Calculated properties

- NH2- and NH-terminated a-Si3N4 (rearranged structure), one impact of a neutral 25 eV O atom, incidence along the surface normal, lateral distance 1.12 Å to the N atom 4.2 Å below the top and 0.41 Å to the Si atom 5.2 Å below the top, slab temperature 0 K: r2SCAN molecular dynamics (remark: one trajectory, not a mean; a learned potential made the glass) maximum depth d_max of O below the topmost host atom (negative above it) 4.83 angstrom, shortest distance reached between the projectile and any hydrogen atom 1.50 angstrom, shortest distance reached between the projectile and any nitrogen atom 1.20 angstrom, shortest distance reached between the projectile and any silicon atom 1.15 angstrom, peak recoil kinetic energy of any single Si atom in the slab 12.55 eV, peak recoil kinetic energy of any single N atom in the slab 2.53 eV
- thermal atomic layer deposition of NiAl on the aluminum-terminated (100) surface of NiAl from Ni(TMEDA)Cl2 followed by Al(C2H5)3, doses: 10 Pa for 2 s then 100 Pa for 10 s, with 5 s purges, tmeda: tetramethylethylenediamine: a mean-field microkinetic model on RPBE//rev-vdW-DF2 (worse than guessing on published processes) (remark: this model missed its lab check; the window may not be saturated; growth from the precursor alone may be false; the precursor already loosens a ligand as it lands; the model has no sink for the precursor's carbon, so any that stays limits growth; no sign that the precursor is stable; the precursor may be bound too weakly, as this method favours another spin; a dose's limit may be the assumed depth at some temperatures) upper edge of the ALD window within the scanned range of 50 to 400 °C 225 °C
- a shorted capacitor of polar (Pca21) ZrO2 (111) between Ru(0001) electrodes, 6 cation planes thick, hcp Ru strained to fit the film, abrupt single-domain model, polarization counted from cubic fluorite, with 1/2 O removed for each outermost cation at its top interface, at the bottom electrode: r2SCAN+rVV10 (remark: this method missed its lab check; includes any change in the interface's bonding) electron barrier with polarization pointing away from the electrode minus that with it pointing toward the electrode -0.28 eV, λ_eff of the electrode/film interface -0.036 angstrom
- α-cristobalite SiO2(101) with a single-silanol density of 4.9 nm⁻², reaction O-AlMe(OiPr)* + H2O → O-AlMe(OH)* + iPrOH (co-reactant's ligand exchange; following O-H* + AlMe2(OiPr) → O-AlMe(OiPr)* + CH4; the grafted Al is bonded to one O and one OH of the surface), simulation cell of area 1.63 nm²: RPBE//r2SCAN+rVV10 (remark: r2SCAN+rVV10 missed its lab check on barriers) ΔE‡ relative to the adsorbed reactants 0.33 eV, energy of the activated complex with the isolated reactants taken as zero -0.36 eV, transition-state energy relative to the adsorbed products 0.14 eV, maximum rise in energy from any state to a later one on the full reaction and desorption profile 0.82 eV
- a-InGaZnO4 model prepared by cooling at 3 K/ps, H atom (of a hydroxyl; nearest O at 1.022 and 1.54 Å; its O has Ga at 1.90 Å (which has 4 O), Zn at 2.03 Å (4 O), Zn at 2.15 Å (5 O)) at interstitial H (charge -1; as a hydroxyl; nearest metals Ga at 2.3 Å, Zn at 2.4 Å, Zn at 2.5 Å, Zn at 2.6 Å and In at 2.6 Å): LAK on r2SCAN geometries (remark: such values missed their lab check, which had only other elements; a learned potential made the glass; it may ionize in a larger cell; metals trap two of the electrons, and in HSE06 such forms are almost never as stable as charge +1) ²H QCC (C_Q) 0.136 MHz, EFG tensor asymmetry 0.15
- amorphous Ta2O5 with 4.7 OH per nm², surface O atom (bonded to Ta, and to Hf of the adsorbate; 1.0 Å below the adsorbate-free surface's top heavy atom) beside the adsorbed product of the step O-H* + O-Hf(NMe2)3* → (O)2Hf(NMe2)2* + HNMe2 (earlier: Hf(NMe2)4 binds at O-H and loses NMe2 as HNMe2), coverage 0.79 per nm²: r2SCAN on r2SCAN+rVV10 geometries (remark: one small patch, and a learned potential made the glass; the surface is metastable, as it has a lower form; the product may have lower forms) net Bader charge of the oxygen atom in the ground state -1.18 e, q_Bader(O) with the core hole (hole charge included) -0.72 e
- amorphous In-Ga-Zn-O (In:Ga:Zn = 1:3:2), Ga atom (bonded to 4 O; 2.64 Å from the defect) at interstitial H (charge -1; as a hydroxyl; nearest metals Zn at 2.4 Å, Zn at 2.4 Å, Zn at 2.4 Å, Ga at 2.6 Å and In at 2.7 Å): r²SCAN (remark: such values missed their lab check; a learned potential made the glass; metals trap two of the electrons, and in HSE06 such forms are almost never as stable as charge +1; includes a lasting rearrangement of the glass) nuclear quadrupole coupling constant C_Q of ⁷¹Ga 12.0 MHz, EFG tensor asymmetry 0.61
- vacant O site near the boundary between non-crystalline La2O3 and non-crystalline SiO2, 2-coordinated site (all Si) in amorphous SiO2, 6.0 Å away from interface 1: HSE (remark: one site in one model; this method missed its lab check) isotropic part of the 29Si hyperfine tensor at the atom with the largest spin, charge state +1 -1256.8 MHz
- amorphous In-Ga-Zn-O (In:Ga:Zn = 1:3:6), O atom (bonded to 1 Ga and 3 Zn; 3.36 Å from the defect) at an O vacancy with one H 4.0 Å away (charge -1; as H on metal; the missing O was bonded to 2 Ga and 2 Zn; the metals nearest to the vacant site are Ga at 1.3 Å, Zn at 1.8 Å, Zn at 2.0 Å, Zn at 3.1 Å and Ga at 3.6 Å): LAK on r2SCAN geometries (remark: such values missed their lab check; a learned potential made the glass; metals trap two of the electrons, and in HSE06 such forms are almost never as stable as charge +1; includes a lasting rearrangement of the glass) C_Q(¹⁷O) 2.49 MHz
- initially clean W(110) surface with Cl at a coverage of 1.2 × 10¹⁴ cm⁻², recoil ejection of WCl from the surface, WCl kicked as a unit along the outward surface normal, shared ligands included, bound by 10 W-W and 2 Cl-W bonds, W 1.91 Å below the topmost atom, 0.85 nm² supercell, T = 0 K, one 11.95 eV recoil trajectory: r2SCAN molecular dynamics net spin moment inside the atomic spheres of the WCl at 16.49 fs 0.00 μB, net spin moment inside the atomic spheres of the WCl at 34.4 fs 0.00 μB, net spin moment inside the atomic spheres of the WCl at 53.82 fs 0.00 μB, net spin moment inside the atomic spheres of the WCl at 74.73 fs 2.44 μB, net spin moment inside the atomic spheres of the WCl at 100.56 fs 3.20 μB, net spin moment inside the atomic spheres of the WCl at 135.76 fs 3.56 μB
- interstitial F at the coincidence interface of B20 CoSi(001) with Ti(0001), area per solute 1.15 nm², surface cell ratio 6:15, relative rotation 0°, residual Ti strain 3.4% / -0.5%: GGA-PBEsol (remark: not checked against measurements; an idealized interface, with no sites tried inside the Ti; the partner has distorted; a lower, rearranged form isn't counted; the interface was relaxed in a higher electronic state) lowest segregation energy relative to an interstitial site in bulk CoSi (negative = favored) -6.37 eV
- amorphous HfF4, ligand transfer F* + BBr3 → Br* + BFBr2, which hands Br to a top Hf atom (originally bonded to 6 F), 1.39 nm² cell: RPBE//r2SCAN+rVV10 (remark: not checked against measurements; one site of one small amorphous model) E_ads of the reactant prior to reaction (more negative = stronger binding) 0.57 eV, ΔEr from isolated reactants to desorbed products -0.40 eV, energy of the adsorbed products relative to the separated reactants, before desorption 0.34 eV, E_des of the gaseous product -0.73 eV